Simulation summary

BiLaRa2O6 in C2/m, #12 was studied in r²SCAN, where its energy of formation equals -2.55 eV/atom.
Within r²SCAN, YPt2Au in P4/mmm is found to have an energy of formation of -0.96 eV/atom.
Within r²SCAN+U, ScMn2LiO4 in Cmmm, #65 is found to have an energy of formation of -2.61 eV/atom.
Within HSEsol, ZnHgCs2F6 in Fm-3m, #225 is found to have an energy of formation of -2.39 eV/atom.
Within r²SCAN+rVV10, IrSeI in Pnma, #62 is found to have an energy of formation of -0.19 eV/atom.
Within r²SCAN, Co2BiGdO6 in Pmc21, #26 is found to have an energy of formation of -1.88 eV/atom.
Ni6ZnO8 in Cmmm, #65 was studied in r²SCAN+U, where its energy of formation equals -1.16 eV/atom.
Within r²SCAN, CrSiTe3 in R-3, #148 is found to have an energy of formation of -0.34 eV/atom.